Calculated properties

When the band of the symmetric Si-H stretch of SiH3 bonded to Ge (one mode per cell) at the reacting site after the step Si2H6(g) → SiH3* + SiH3* (at two bonded surface atoms (bare Si and bare Ge)) on Si(110) covered with hydrogen except at the reacting site (1.3 nm² cell) is calculated with PBEsol (remark: the product may have lower forms), the average length of the stretching bonds is 1.501 Å.
We ran PBEsol on the band of the Si-N stretch of NH2 bonded to Si (mixed with the motion of the slab's own bonds; one mode per cell) at the reacting site after the step N-H* + SiMe3(NMe2) → N-SiMe3* + HNMe2 on β-Si3N4(10-10) with 4.5 NH2 and 4.5 NH per nm² (1.3 nm² cell) (remark: the product may have lower forms) and found that its average length of the stretching bonds is 1.734 Å.
When the band of the C-C stretch of CH2 bonded to C and N (2 modes per cell) at the reacting site after the step O-H* + SiMe3(NC4H8) → O-SiMe2(NC4H8)* + CH4 on α-cristobalite SiO2(101) with 4.9 single silanols per nm² (1.6 nm² cell) is calculated with rev-vdW-DF2 (remark: the product may have lower forms), the average length of the stretching bonds is 1.539 Å.
We ran r2SCAN+rVV10 on the band of the symmetric Mo-O stretch of O bonded to Mo (one mode per cell) at the reacting site after the step O-H* + MoO2Cl2 → O-MoO2Cl* + HCl on amorphous InGaZnO4 with 6.9 OH/nm² (1.2 nm² cell) (remark: one small patch, and a learned potential made the glass; the product may have lower forms) and found that its average length of the stretching bonds is 1.699 Å and its Cartesian interatomic force constant along the bond is 45.2 eV/Å².
We ran PBEsol on the band of the C-C stretch of CH2 bonded to C and Si (mixed with the rock of CH3 bonded to C; wag of CH2 bonded to C and Si; the higher in wavenumber of 2 such; one mode per cell) at the reacting site after the step O-H* + Si(nPr)Cl3 → O-Si(nPr)Cl2* + HCl on HfO2(-111) (monoclinic, hydroxylated, terminal OH 2.3/nm², bridging OH 2.3/nm²) (1.3 nm² cell) (remark: the product may have lower forms) and found that its average length of the stretching bonds is 1.525 Å.